Simulation summary

A Hg atom occupying an Ag lattice site (Hg_Ag) in AgGa3As2Se2 (P-4m2, No. 115) (1-in-4 replacement) was studied in PET-OMAD-S (machine-learned potential), where its ΔE_sub equals 0.18 eV.